Q: What does r2SCAN give for a (110)-oriented Zn$_{2}$NiRh surface (Fm-3m) (4.1 Å film)?
A: The vacuum work function is 4.65 eV.

Q: What does HISS give for a (001)-oriented CoIr surface (I4$_{1}$/amd) (3.7 Å film) (remark: doubtful)?
A: The vacuum work function is 4.79 eV.

Q: What does r2SCAN give for a (010)-oriented Ru$_{6}$V$_{5}$Si surface (Cmmm) (12.7 Å film)?
A: The vacuum work function is 4.83 eV.

Task: estimate the TM result for a thin film exposing the (111) face of SnCu$_{3}$ (about 9 Å thick, with Pt for the outermost Sn).
Answer: vacuum work function 5.00 eV

Q: What does BLYP give for a thin film exposing the (11-20) face of YMg$_{2}$As$_{2}$ (about 11 Å thick (on the ordered crystal's own axes))?
A: The vacuum work function is 2.78 eV.

Task: estimate the LDA result for a (11-20)-oriented NiRuSrO$_{6}$ surface (P312) (10.0 Å film) (remark: doubtful).
Answer: vacuum work function 6.14 eV

Q: What does HSE06 give for the (101) surface of SrNi4Sn2 (I4/mcm) (10.9 Å film)?
A: The vacuum work function is 3.58 eV.

Q: What does r2SCAN give for a (110)-oriented RuHfSc$_{4}$ surface (P4/mmm) (4.5 Å film)?
A: The vacuum work function is 3.36 eV.

Task: estimate the PBEsol result for a (100)-oriented InPt$_{2}$La$_{2}$ surface (P4/mbm) (3.9 Å film).
Answer: vacuum work function 2.27 eV

Q: What does PBEsol give for a (0001)-oriented Rh$_{3}$Ru$_{4}$ surface (P6$_{3}$/m) (10.7 Å film)?
A: The vacuum work function is 5.26 eV.

Q: What does MGGAC give for a 2D sheet of NiTeS (P3m1) (4 layers) (remark: doubtful)?
A: The vacuum work function is 4.72 eV.

Task: estimate the r2SCAN result for the (10-10) surface of Pt3GeBi5 (P31m) (17.1 Å film).
Answer: vacuum work function 4.18 eV